First-principles data

According to r2SCAN with HSE06 band edges, a selenium self-interstitial (Se_i) in BaCu2Se2 (space group Pnma) (remark: further charges may be stable) has a (0/2−) level relative to the valence band maximum of 1.56 eV and a (0/2−) level's depth below the conduction band minimum of 0.13 eV. At the DFT-HSE06 level, a carbon-on-oxygen substitution (C_O) in dicalcium hexaborate (Ca2B6O11) (space group P21/c) (site 4e at 0.11 0.64 0.03) (remark: further charges may be stable) shows a (4+/2+) level relative to the valence band maximum of 1.04 eV, a (4+/2+) level's depth below the conduction band minimum of 6.48 eV, a (2+/+) level relative to the valence band maximum of 2.40 eV, a (2+/+) level's depth below the conduction band minimum of 5.12 eV, a (+/0) level relative to the valence band maximum of 2.85 eV and a (+/0) level's depth below the conduction band minimum of 4.67 eV.